With G₀W₀@HSE06, we obtain for InGa2N3 (space group Cmc21) (start: HSE06) a least direct gap by G0W0 from HSE06 of 2.66 eV and an excess of the least direct gap over the band gap by G0W0 from HSE06 of 0.00 eV.